First-principles data

* MoAlB MAB phase: r2SCAN+rVV10 magnetization M 0.00 μB per atom